First-principles data

1. monoclinic Pb2Ti4O9F2 [C2/m], neutral vacancy on the oxygen sublattice (site 3 of 5), 34-atom cell, from the pure elements: MACE-MPA-0 (machine-learned potential) formation energy E_f 4.28 eV
2. Ga5AlP6 [Pmm2], neutral P vacancy (site 3 of 4), 24-atom cell, from the pure elements: LDA (remark: doubtful: it includes the strain energy of another functional's geometry) formation energy E_f 3.64 eV
3. rhombohedral LaF2I [R-3m], neutral vacancy on the iodine sublattice, 32-atom cell: rVV10 net spin magnetisation per cell 1 μ_B, largest local magnetic moment (spin contribution) 0.105 μ_B
4. tetragonal spinel GeCu2O4, molybdenum incorporated on the copper sublattice, 1 in 8: GGA-PBEsol (remark: doubtful: it relaxed to a cell whose proportions differ from the given one's by over 8%) net spin magnetisation per cell 1.091 μ_B, largest local magnetic moment (spin contribution) 0.571 μ_B
5. monoclinic OsOBrCl [C2/c]: LDA formation energy from the elements -1.10 eV/atom
6. monoclinic Ba3NF3(010) slab [P21/m], 10.0 Å film: LDA (remark: doubtful: it includes the strain energy of another functional's geometry) surface formation energy 0.82 J/m²
7. monoclinic YSeO3F [P21/c], gallium incorporated on the selenium sublattice, 1 in 4: GGA-PBEsol energy of substitution 0.79 eV
8. 9R-BaRuO3 [R-3m]: r²SCAN electronic DOS in a window of about ±0.4 eV centered on the Fermi energy 0.590 states/eV per atom
9. tetragonal VCr4Ir5 [P4/mmm], cobalt incorporated on the iridium sublattice (site 3 of 3), 10% Co: GGA-PBEsol electronic DOS in a window of about ±0.4 eV centered on the Fermi energy 1.037 states/eV per atom
10. trigonal RbMgCrBr6(11-20) slab [P312], 10.0 Å film: r²SCAN electron affinity (EA) 5.50 eV
11. tetragonal MgIn2Se4 [I-42m], sulfur incorporated on the selenium sublattice, 5% S: HSE theoretical width of the largest electronic gap close to EF 2.009 eV, theoretical energy gap between occupied and unoccupied states 2.009 eV
12. monoclinic RbTaSBr4 [C2], neutral vacancy on the bromine sublattice (3-fold site), 28-atom cell, from the pure elements: LDA (remark: doubtful: it includes the strain energy of another functional's geometry) formation energy E_f 3.56 eV